Q: What does r2SCAN give for Ta (#229) (uniaxial strain ⊥ (111), zero transverse strain) (remark: past the first instability in r2SCAN)?
A: The distance between the Ta-Ta neighbours that the load stretches most (at 27% tensile strain) is 3.633 Å, the distance between the Ta-Ta neighbours that the load stretches most (at 30% tensile strain) is 3.719 Å, the distance between the Ta-Ta neighbours that the load stretches most (at 33% tensile strain) is 3.804 Å, the distance between the Ta-Ta neighbours that the load stretches most (at 36% tensile strain) is 3.890 Å, the distance between the Ta-Ta neighbours that the load stretches most (at 39% tensile strain) is 3.976 Å and the distance between the Ta-Ta neighbours that the load stretches most (at 42% tensile strain) is 4.062 Å.